Calculated properties

With DFT-r2SCAN, we obtain for Ag5Se2F2 (C2/m) an enthalpy of formation of -0.56 eV per atom.
Calculations on Rb2AuPuO6 (I4/mmm) with r2SCAN+U yield an enthalpy of formation of -1.77 eV per atom.